* clean NiAl(110) versus amorphous SiO₂ with a surface OH density of 4.1 per nm², initial uptake of methoxo(methyl)bis(methylcyclopentadienyl)hafnium with no inhibitor, precursor at 10 Pa: transition-state theory on optB88-vdW//r2SCAN+rVV10 (no better than guessing on published processes) (remark: r2SCAN+rVV10 missed its lab check on sticking probabilities; first steps on ideal surfaces, not a film's selectivity; one patch of a glass that a learned potential made; the reference surface relaxed to a lower form; the slab has a lower form; this approach missed its lab check on selectivity; uptake on NiAl(110) may be too high) log10 of the uptake rate on NiAl(110) over that on SiO₂ at 150 °C -5.3, log10 of the uptake rate on NiAl(110) over that on SiO₂ at 250 °C -5.7, log10 of the uptake rate on NiAl(110) over that on SiO₂ at 350 °C -5.9